tetragonal intermetallic TaCu5 (#123) | rev-vdW-DF2 | enthalpy of formation 0.06 eV per atom
trigonal IrSeF (#156) | SCAN+rVV10 | enthalpy of formation -0.82 eV per atom
monoclinic intermetallic Ag5Mg3 (#12) | HSE06 | enthalpy of formation -0.17 eV per atom
monoclinic magnesium cadmium zinc oxide (Mg2Cd2ZnO5) (#8) | r2SCAN (remark: doubtful: it includes the strain energy of another functional's geometry) | enthalpy of formation -1.95 eV per atom
trigonal Al3SbAs2 (#164), P3m1 ordering, 33% unlike pairs | PBEsol | enthalpy of formation -0.15 eV per atom
rhombohedral In4BPSb4 (#160) | PET-OMat-S (machine-learned potential) | enthalpy of formation 0.28 eV per atom
cubic intermetallic ZrRuFeSn (#216) | SevenNet-0 (machine-learned potential) | enthalpy of formation -0.36 eV per atom
tetragonal intermetallic IrTi4Al5 (#123) | r2SCAN+rVV10 | enthalpy of formation -0.55 eV per atom